PET-MAD-S 1.6 (machine-learned potential) run on α-tungsten diphosphide(110), thickness t = 8.7 Å finished: surface energy = 1.44 J/m2